{"formula": "4H-SiC", "sg": "P63mc", "case": "C on Si's site next to interstitial O", "xc": "r2SCAN", "remark": "C_Si–O_i(+1) can rearrange into a lower defect; C_Si–O_i can rearrange into a lower defect", "trap level Et − Ev (+/0) [eV]": 0.70}